Computed values

When Pa4PuO10 (R-3m) is calculated with r²SCAN, the resistivity times mean free path along worst axis is 168 ×10⁻¹⁶ Ω m² and the spin polarisation of current is 100 %.
When zinc chromium protactinium oxide (ZnCr2PaO8) (F222) is calculated with r2SCAN+U, the electrons per atom (filled shells, Zn 3d) is 10, the band centre from the valence band top (filled shells, Zn 3d) is -6.14 eV, the electrons per atom (filled shells, Cr 3d) is 3.9, the band centre from the valence band top (filled shells, Cr 3d) is -4.32 eV, the electrons per atom (filled shells, Pa 6d) is 1.6 and the band centre from the valence band top (filled shells, Pa 6d) is -5.00 eV.